DFT results

* amorphous phase of In-Ga-Zn-O with 3:1:1 cation stoichiometry, O atom (bonded to 4 In; 3.93 Å from the defect) at an O vacancy with one H 2.8 Å away (charge -1; as H on metal; the missing O was bonded to 3 In; the metals nearest to the vacant site are In at 1.6 Å, In at 1.8 Å, In at 2.3 Å, In at 3.2 Å and Ga at 3.6 Å): r2SCAN (remark: such values missed their lab check; a learned potential made the glass; it may ionize in a larger cell; metals trap two of the electrons, and in HSE06 such forms are almost never as stable as charge +1) ¹⁷O C_Q 2.68 MHz, EFG asymmetry parameter η 0.42
* a-In-Zn-O (cation ratio In:Zn = 1:5), O atom (bonded to 2 In and 1 Zn; 3.63 Å from the defect) at an O vacancy holding one H (charge +1; as H on metal; the missing O was bonded to 1 In and 3 Zn; nearest metals Zn at 2.0 Å, Zn at 2.2 Å, In at 2.6 Å, Zn at 2.7 Å and Zn at 3.2 Å): LAK on r2SCAN geometries (remark: such values missed their lab check; a learned potential made the glass) ¹⁷O C_Q 5.34 MHz
* amorphous phase of In-Ga-Zn-O with 1:4:1 cation stoichiometry, O atom (bonded to 1 In and 2 Ga; 2.67 Å from the defect) at an O vacancy holding one H (charge -1; as H on metal; the missing O was bonded to 3 Ga; nearest metals Ga at 1.6 Å, Ga at 1.7 Å, Ga at 2.1 Å, Ga at 3.4 Å and Ga at 3.5 Å): r2SCAN (remark: such values missed their lab check; a learned potential made the glass; metals trap two of the electrons, and in HSE06 such forms are almost never as stable as charge +1) ¹⁷O C_Q 4.71 MHz, EFG asymmetry parameter η 0.27
* amorphous In-Ga oxide (In:Ga = 2:1), O atom (bonded to 3 Ga at 1.81 to 2.00 Å), defect-free, quenched sample 6: HSE06 on r2SCAN geometries (remark: such values missed their lab check; a learned potential made the glass) ¹⁷O C_Q 5.53 MHz
* a-Ga-Zn-O (cation ratio Ga:Zn = 1:2), O atom (bonded to 3 Zn; 2.95 Å from the defect) at an O vacancy holding one H (charge +1; as H on metal; the missing O was bonded to 1 Ga and 3 Zn; nearest metals Zn at 1.7 Å, Zn at 2.3 Å, Zn at 2.5 Å, Zn at 2.6 Å and Ga at 3.3 Å): LAK on r2SCAN geometries (remark: such values missed their lab check; a learned potential made the glass; includes a lasting rearrangement of the glass) ¹⁷O C_Q 4.87 MHz
* amorphous Ga-Zn oxide (Ga:Zn = 5:1), O atom (bonded to 3 Ga; 3.27 Å from the defect) at an O vacancy with one H 2.1 Å away (charge -1; as H on metal; the missing O was bonded to 3 Ga; the metals nearest to the vacant site are Ga at 1.5 Å, Ga at 1.6 Å, Ga at 2.1 Å, Ga at 3.2 Å and Zn at 3.3 Å): LAK on r2SCAN geometries (remark: such values missed their lab check; a learned potential made the glass; metals trap two of the electrons) ¹⁷O C_Q 4.12 MHz
* amorphous In-Ga-Zn oxide (In:Ga:Zn = 1:1:2), O atom (bonded to 1 In, 1 Ga and 2 Zn at 1.86 to 2.14 Å), defect-free, quenched sample 7: r2SCAN (remark: such values missed their lab check; a learned potential made the glass) ¹⁷O C_Q -3.99 MHz, EFG asymmetry parameter η 0.56
* a-In-Ga-O (cation ratio In:Ga = 1:2), O atom (bonded to 2 In and 1 Ga; 2.66 Å from the defect) at interstitial H (charge -1; as H on metal; nearest metals Ga at 1.6 Å, In at 1.9 Å, Ga at 2.9 Å, Ga at 3.3 Å and In at 3.6 Å): r2SCAN (remark: such values missed their lab check; a learned potential made the glass; usually not the lowest form at this charge) ¹⁷O C_Q 3.55 MHz, EFG asymmetry parameter η 0.89
* a-In-Zn-O (cation ratio In:Zn = 1:2), O atom (bonded to 1 In and 3 Zn; 3.57 Å from the defect) at an O vacancy (charge +2; the missing O was bonded to 2 In and 2 Zn; nearest metals Zn at 1.9 Å, In at 1.9 Å, Zn at 2.0 Å, In at 2.5 Å and Zn at 3.0 Å): r2SCAN (remark: such values missed their lab check; a learned potential made the glass) ¹⁷O C_Q -1.96 MHz, EFG asymmetry parameter η 0.56
* amorphous In-Ga-Zn oxide (In:Ga:Zn = 3:2:1), O atom (bonded to 2 In and 1 Zn at 1.98 to 2.12 Å), defect-free, quenched sample 5: HSE06 on r2SCAN geometries (remark: such values missed their lab check; a learned potential made the glass) ¹⁷O C_Q -4.06 MHz
* amorphous Ga-Zn oxide (Ga:Zn = 1:1), O atom (bonded to 1 Ga and 2 Zn; 3.97 Å from the defect) at an O vacancy holding two H (charge 0; as two H on metals; the missing O was bonded to 1 Ga and 2 Zn; nearest metals Ga at 1.8 Å, Zn at 2.0 Å, Zn at 2.1 Å, Zn at 2.8 Å and Zn at 3.7 Å): LAK on r2SCAN geometries (remark: such values missed their lab check; a learned potential made the glass) ¹⁷O C_Q 4.62 MHz
* a-In-Zn-O (cation ratio In:Zn = 2:1), O atom (bonded to 2 In and 2 Zn; 3.91 Å from the defect) at interstitial H (charge +1; as a hydroxyl; nearest metals In at 2.6 Å, In at 2.7 Å, In at 3.0 Å, In at 3.1 Å and In at 3.1 Å): r2SCAN (remark: such values missed their lab check; a learned potential made the glass; includes a lasting rearrangement of the glass) ¹⁷O C_Q -3.04 MHz, EFG asymmetry parameter η 0.33
* a-In-Ga-O (cation ratio In:Ga = 1:1), O atom (bonded to 2 In and 2 Ga at 1.89 to 2.28 Å), quenched structure 8, no defects: HSE06 on r2SCAN geometries (remark: such values missed their lab check; a learned potential made the glass) ¹⁷O C_Q -2.84 MHz
* amorphous phase of In-Ga-Zn-O with 3:1:2 cation stoichiometry, O atom (neighbours Ga at 1.86 Å (which has 4 O), In at 2.08 Å (6 O), In at 2.20 Å (6 O); 2.85 Å from the defect) at an O vacancy holding one H (charge -1; as H on metal; the missing O was bonded to 1 In, 1 Ga and 2 Zn; nearest metals Ga at 2.0 Å, Zn at 2.1 Å, Zn at 2.1 Å, In at 2.5 Å and Ga at 3.3 Å): r2SCAN (remark: such values missed their lab check; a learned potential made the glass; it may ionize in a larger cell; metals trap two of the electrons, and in HSE06 such forms are almost never as stable as charge +1) ¹⁷O C_Q -4.41 MHz, EFG asymmetry parameter η 0.67
* amorphous phase of In-Ga-Zn-O with 2:3:1 cation stoichiometry, O atom (bonded to 2 In, 1 Ga and 1 Zn; 3.71 Å from the defect) at interstitial H (charge +1; as a hydroxyl; nearest metals Ga at 2.5 Å, Ga at 2.6 Å, Ga at 2.6 Å, Zn at 2.7 Å and In at 2.8 Å): HSE06 on r2SCAN geometries (remark: such values missed their lab check; a learned potential made the glass) ¹⁷O C_Q 4.32 MHz
* amorphous In-Ga oxide (In:Ga = 3:1), O atom (bonded to 4 In; 3.87 Å from the defect) at interstitial H (charge -1; as H on metal; nearest metals In at 2.0 Å, In at 2.1 Å, In at 2.1 Å, In at 2.4 Å and In at 4.0 Å): HSE06 on r2SCAN geometries (remark: such values missed their lab check; a learned potential made the glass; usually not the lowest form at this charge) ¹⁷O C_Q 1.59 MHz
* melt-quenched amorphous InGaZnO₄ (quench rate 270 K/ps), O atom (bonded to 1 In and 3 Zn; 2.69 Å from the defect) at an O vacancy with one H 2.3 Å away (charge -1; as H on metal; the missing O was bonded to 2 In and 2 Zn; the metals nearest to the vacant site are Zn at 1.6 Å, In at 1.8 Å, Zn at 1.9 Å, In at 2.3 Å and Ga at 3.4 Å): HSE06 on r2SCAN geometries (remark: such values missed their lab check; a learned potential made the glass; it may ionize in a larger cell; metals trap two of the electrons, and in HSE06 such forms are almost never as stable as charge +1) ¹⁷O C_Q 2.12 MHz
* a-In-Ga-O (cation ratio In:Ga = 1:5), O atom (bonded to 3 Ga; 2.80 Å from the defect) at an O vacancy holding one H (charge -1; as H on metal; the missing O was bonded to 1 In and 2 Ga; nearest metals Ga at 1.4 Å, Ga at 1.6 Å, In at 2.4 Å, Ga at 2.9 Å and Ga at 3.4 Å): LAK on r2SCAN geometries (remark: such values missed their lab check; a learned potential made the glass; metals trap two of the electrons, and in HSE06 such forms are almost never as stable as charge +1) ¹⁷O C_Q 5.24 MHz
* amorphous phase of In-Ga-Zn-O with 4:1:1 cation stoichiometry, O atom (bonded to 3 In; 3.86 Å from the defect) at an O vacancy with one H 4.0 Å away (charge -1; as H on metal; the missing O was bonded to 4 In; the metals nearest to the vacant site are In at 1.7 Å, In at 1.9 Å, In at 2.0 Å, Zn at 3.7 Å and Ga at 3.8 Å): r2SCAN (remark: such values missed their lab check; a learned potential made the glass; metals trap two of the electrons, and in HSE06 such forms are almost never as stable as charge +1) ¹⁷O C_Q 3.62 MHz, EFG asymmetry parameter η 0.32
* amorphous Ga2O3, O atom (bonded to 3 Ga at 1.86 to 1.89 Å), defect-free, quenched sample 5: r2SCAN (remark: such values missed their lab check; a learned potential made the glass) ¹⁷O C_Q 5.65 MHz, EFG asymmetry parameter η 0.42
* amorphous phase of In-Ga-Zn-O with 1:3:2 cation stoichiometry, O atom (bonded to 1 In, 1 Ga and 1 Zn at 1.83 to 2.20 Å), quenched structure 8, no defects: r2SCAN (remark: such values missed their lab check; a learned potential made the glass) ¹⁷O C_Q 4.87 MHz, EFG asymmetry parameter η 0.78
* amorphous phase of In-Ga-Zn-O with 1:3:6 cation stoichiometry, O atom (bonded to 1 Ga and 3 Zn; 2.93 Å from the defect) at an O vacancy holding two H (charge 0; as two H on metals; the missing O was bonded to 1 Ga and 3 Zn; nearest metals Ga at 1.6 Å, Zn at 2.1 Å, Zn at 2.2 Å, Zn at 2.7 Å and Zn at 3.4 Å): r2SCAN (remark: such values missed their lab check; a learned potential made the glass) ¹⁷O C_Q -2.68 MHz, EFG asymmetry parameter η 0.73
* amorphous phase of In-Ga-Zn-O with 2:1:3 cation stoichiometry, O atom (bonded to 2 Ga and 1 Zn; to 1 Ga and 2 Zn without the defect; 2.25 Å from the defect) at an O vacancy (charge +2; the missing O was bonded to 2 Ga and 2 Zn; nearest metals Ga at 1.9 Å, Zn at 2.4 Å, Ga at 2.4 Å, Zn at 2.5 Å and Zn at 3.6 Å): LAK on r2SCAN geometries (remark: such values missed their lab check; a learned potential made the glass; includes a lasting rearrangement of the glass) ¹⁷O C_Q 5.12 MHz
* amorphous phase of In-Ga-Zn-O with 2:1:2 cation stoichiometry, O atom (bonded to 1 In and 3 Zn; to 2 In and 2 Zn without the defect; 3.61 Å from the defect) at an O vacancy (charge +2; the missing O was bonded to 1 In and 3 Zn; nearest metals Zn at 1.9 Å, Zn at 2.4 Å, Zn at 2.4 Å, In at 2.6 Å and Zn at 3.1 Å): LAK on r2SCAN geometries (remark: such values missed their lab check; a learned potential made the glass) ¹⁷O C_Q 3.08 MHz